DFT results

r2SCAN run on Mg5ZnO6 (C2/m) finished: dν/dP of the highest-wavenumber mode = 4.0 cm-1/GPa, mode Grüneisen parameter γ of the highest optical phonon = 1.18, minimum phonon Gruneisen parameter with a low-frequency cutoff of 50 cm-1 = 0.93, modulus of volume elasticity = 171 GPa
r²SCAN+U run on BaVO3 (P1) finished: dν/dP of the highest-wavenumber mode = -0.2 cm-1/GPa, mode Grüneisen parameter γ of the highest optical phonon = -0.04, minimum phonon Gruneisen parameter with a low-frequency cutoff of 50 cm-1 = -0.37, modulus of volume elasticity = 121 GPa